{"compound": "α-In₂Se₃-type In₂SeTe₂ monolayer ordered Te-In-Se-In-Te upward", "system": "uniform polarization reversal, lattice kept fixed, initial structure has the fourfold metal at the bottom and the sixfold at the top, s = all-atom arc length along the path", "method": "r2SCAN+rVV10", "remark": "not checked against measurements", "energy relative to the start at s = 0.29 Å [meV per 5-atom cell]": 5.7, "energy relative to the start at s = 0.58 Å [meV per 5-atom cell]": 17.4, "energy relative to the start at s = 0.88 Å [meV per 5-atom cell]": 35.9, "energy relative to the start at s = 1.18 Å [meV per 5-atom cell]": 56.9, "energy relative to the start at s = 1.48 Å [meV per 5-atom cell]": 76.0, "energy relative to the start at s = 1.78 Å [meV per 5-atom cell]": 91.8}